Computed values

formula; space group; functional; ΔEf [eV per atom]
CaCuIn2; Cmcm; r2SCAN meta-GGA; -0.41
CrVO3; P-1; r2SCAN+U; -2.41
BiSbTe3; R3m; r2SCAN+rVV10; -0.20
CrTe; F-43m; r2SCAN meta-GGA; -0.21
Cu2MgSiS4; Pmn21; r2SCAN+rVV10; -0.85
Mg2GeO4; Fd-3m; r2SCAN meta-GGA; -2.57
Zr5TiO2; C2; r2SCAN meta-GGA; -1.49
KGdTe4; P4/nbm; DFT (PBE); -0.95
Ta2W6HgBi; P4/nmm; r2SCAN+rVV10; 0.00
TiMn2As; Cmcm; r2SCAN meta-GGA; -0.54
BaIrP; P213; r2SCAN+rVV10; -1.08
NaOCN; Ima2; r2SCAN meta-GGA; -1.00